Within the study of adsorption in HSE06+D4 (starting from r2SCAN's structures), a (010)-oriented Pd4Sb surface [P-1, No. 2] is found to have an adsorption energy of H by HSE06+D4 of -0.74 eV, an adsorption energy of S by HSE06+D4 of -1.36 eV and an adsorption energy of H less that of S by HSE06+D4 of 0.62 eV.
a (10-14)-oriented ordered Ta0.5Nb0.5C surface [R-3m, No. 166] was studied in the study of adsorption in HSE06+D4 (starting from r2SCAN's structures), where its adsorption energy of H by HSE06+D4 equals 0.04 eV.
a (100)-oriented ordered In0.75Al0.25As surface [P-43m, No. 215] was studied in the study of adsorption in HSE06+D4 (starting from r2SCAN+rVV10's structures), where its adsorption energy of H by HSE06+D4 equals 0.41 eV.
a (110)-oriented half-Heusler MgCuBi surface [F-43m, No. 216] was studied in the study of adsorption in HSE06+D4 (starting from r2SCAN's structures), where its adsorption energy of H by HSE06+D4 equals -0.17 eV, its adsorption energy of CO by HSE06+D4 equals -0.81 eV and its adsorption energy of H less that of CO by HSE06+D4 equals 0.64 eV.
Within the study of adsorption in HSE06+D4 (starting from r2SCAN's structures), a (100)-oriented Ni2Zn3Si surface [Fd-3m, No. 227] is found to have an adsorption energy of H by HSE06+D4 of -0.58 eV, an adsorption energy of CO by HSE06+D4 of -1.54 eV and an adsorption energy of H less that of CO by HSE06+D4 of 0.96 eV.
Within the study of adsorption in HSE06+D4 (starting from r2SCAN's structures), a (001)-oriented NiCu11Ge4 surface [P21/m, No. 11] (remark: on one of two sides that nearly tie) is found to have an adsorption energy of H by HSE06+D4 of -0.38 eV.
Within the study of adsorption in HSE06+D4 (starting from r2SCAN's structures), a (10-10)-oriented LaPd2Ga3 surface [P6/mmm, No. 191] is found to have an adsorption energy of H by HSE06+D4 of -0.54 eV, an adsorption energy of CO by HSE06+D4 of -0.94 eV and an adsorption energy of H less that of CO by HSE06+D4 of 0.39 eV.